Computed values

Formula & Case & Functional & Remark & Result \\
\hline
homogeneous gas-phase conversion of RhCl(CO)$_2$ to Rh(N(CH$_3$)$_2$)(CO)$_2$ by ligand exchange with Al(N(CH$_3$)$_2$)3 releasing Al(N(CH$_3$)$_2$)2Cl & - & ωB97M-V//ωB97X-D3(BJ) & not checked against measurements & enthalpy of reaction at 298 K -6.8 kJ mol⁻¹; ΔG of reaction at 100 °C and 1 bar -10.7 kJ mol⁻¹; ΔG of reaction at 200 °C and 1 bar -11.6 kJ mol⁻¹; ΔG of reaction at 300 °C and 1 bar -12.4 kJ mol⁻¹; ΔG of reaction at 400 °C and 1 bar -13.2 kJ mol⁻¹ \\
gas-phase reaction SiCl3(CH2CH2CH3) + Si(OCH3)(OSiH3)3 → Si(OSiH3)3(OSiCl2(CH2CH2CH3)) + CH3Cl & second reactant: a molecular model of a methoxy group; surface modeled: silica & ωB97M-V//ωB97X-D3(BJ) & not checked against measurements & enthalpy of reaction at 298 K -67.1 kJ mol⁻¹; ΔG of reaction at 100 °C and 1 bar -46.9 kJ mol⁻¹; ΔG of reaction at 200 °C and 1 bar -41.6 kJ mol⁻¹; ΔG of reaction at 300 °C and 1 bar -36.4 kJ mol⁻¹; ΔG of reaction at 400 °C and 1 bar -31.3 kJ mol⁻¹ \\
gas-phase reaction GeH3(OtBu) → GeH2 + tBuOH & - & ωB97M(2)//PBE0-D3(BJ) & not checked against measurements & reaction enthalpy at 298 K 171.9 kJ mol⁻¹ \\
gas-phase reaction Se(NEtMe)2 → Se(NHMe)(NEtMe) + C2H4 & - & CCSD(T)//PBE0-D3(BJ) & not checked against measurements & reaction enthalpy at 298 K 79.6 kJ mol⁻¹ \\
gas-phase reaction Co2(CO)8 → Co2(CO)7 + CO & - & RPBE//PBE0-D3(BJ) & not checked against measurements; a ground state's spin is unsure & reaction enthalpy at 298 K 111.0 kJ mol⁻¹ \\
gas-phase reaction HfCpCl3 + Si(NH2)(OSiH3)3 → Hf(NHSi(OSiH3)3)Cl3 + CpH & second reactant: a molecular model of an amino group on oxide; surface modeled: silicon oxynitride & ωB97M-V//ωB97X-D3(BJ) & not checked against measurements; the new group bends back onto the metal, which a surface may not allow & enthalpy of reaction at 298 K 43.6 kJ mol⁻¹; ΔG of reaction at 100 °C and 1 bar 58.0 kJ mol⁻¹; ΔG of reaction at 200 °C and 1 bar 62.1 kJ mol⁻¹; ΔG of reaction at 300 °C and 1 bar 66.3 kJ mol⁻¹; ΔG of reaction at 400 °C and 1 bar 70.6 kJ mol⁻¹ \\
gas-phase silylation Ni(acac)2 + SiH4 → Ni(SiH3)(acac) + Hacac & Hacac: acetylacetone (enol), acac: acetylacetonate & PBE0-D3(BJ)//ωB97X-D3(BJ) & not checked against measurements; a ground state's spin is unsure & enthalpy of reaction at 298 K 134.9 kJ mol⁻¹ \\
gas-phase proton-transfer reaction WOCl$_4$ + CH$_3$OH → WO(CH$_3$O)Cl$_3$ + HCl & - & ωB97M-V//ωB97X-D3(BJ) & this method missed its lab check on transition metals' reaction enthalpies & enthalpy of reaction at 298 K -37.7 kJ mol⁻¹; ΔG of reaction at 100 °C and 1 bar -33.1 kJ mol⁻¹; ΔG of reaction at 200 °C and 1 bar -31.6 kJ mol⁻¹; ΔG of reaction at 300 °C and 1 bar -30.2 kJ mol⁻¹; ΔG of reaction at 400 °C and 1 bar -28.9 kJ mol⁻¹ \\
the gas-phase reaction Hf(NHEt)(NMe2)3 → Hf(NH2)(NMe2)3 + C2H4 & - & PBE0-D3(BJ) & not checked against measurements & reaction enthalpy at 298 K 80.7 kJ mol⁻¹; reaction entropy at a temperature of 298 K and a pressure of 1 bar 168 J/(mol K) \\
the gas-phase reaction Al(CH3CH(CH2)CH3)Cl2 → Al(CH3CH(CH2)CH3)Cl + Cl & - & CCSD(T)//PBE0-D3(BJ) & not checked against measurements & reaction enthalpy at 298 K 493.3 kJ mol⁻¹ \\
gas-phase abstraction Ir(EtCp)(chd) + OH → Ir(cyclo[CH2CHCHCHCHCH])(EtCp) + H2O & chd: 1,3-cyclohexadiene & r²SCAN-D4//ωB97X-D3(BJ) & the same calculation in ωB97M-V missed its lab check on transition metals' reaction enthalpies & enthalpy of reaction at 298 K -125.3 kJ mol⁻¹ \\
gas-phase reaction Ir(cod)Cp → Ir(cyclo[CH2CH2CHCHCH2CHCHCH])Cp + H & cod: 1,5-cyclooctadiene & RPBE//PBE0-D3(BJ) & not checked against measurements & reaction enthalpy at 298 K 348.3 kJ mol⁻¹ \\